Formula  Case  Functional  Remark  Result
gaseous TaCl4(dmae)⁺  doublet, cation of: tetrachloro(2-dimethylaminoethoxo)tantalum  ωB97X-D3(BJ)  -  shortest Ta-Cl distance (center to ligand) 2.247 Å; longest Ta-Cl distance (center to ligand) 2.452 Å; Ta-O distance 1.833 Å; Ta-N distance 2.409 Å; smallest Cl-Ta-Cl angle 62 degrees; largest Cl-Ta-Cl angle 154 degrees
gaseous TaCl5⁺  doublet, cation of: tantalum pentachloride  ωB97X-D3(BJ)  -  shortest Ta-Cl distance (center to ligand) 2.204 Å; longest Ta-Cl distance (center to ligand) 2.429 Å; smallest Cl-Ta-Cl angle 63 degrees; largest Cl-Ta-Cl angle 151 degrees
gaseous TaCl4(OAc)⁻  doublet, anion of: (acetato)tetrachlorotantalum  ωB97X-D3(BJ)  -  shortest Ta-Cl distance (center to ligand) 2.341 Å; longest Ta-Cl distance (center to ligand) 2.417 Å; Ta-O distance (center to ligand) 2.178 Å; smallest Cl-Ta-Cl angle 92 degrees; largest Cl-Ta-Cl angle 174 degrees; smallest Cl-Ta-O angle 87 degrees
gaseous TaCl4(NEt2)⁺  doublet, cation of: tetrachloro(diethylamido)tantalum  ωB97X-D3(BJ)  the ion is at best metastable  shortest Ta-Cl distance (center to ligand) 2.223 Å; longest Ta-Cl distance (center to ligand) 2.292 Å; Ta-N distance 2.165 Å; smallest Cl-Ta-Cl angle 97 degrees; largest Cl-Ta-Cl angle 156 degrees; smallest Cl-Ta-N angle 78 degrees
gaseous TaCl4(NMe2)  -  PBE0-D3(BJ)  -  shortest Ta-Cl distance (centre to ligand) 2.316 Å; longest Ta-Cl distance (centre to ligand) 2.329 Å; Ta-N distance (centre to ligand) 1.899 Å; intrinsic atomic orbital charge on the central Ta 1.37 e; Bader charge on the central Ta 2.62 e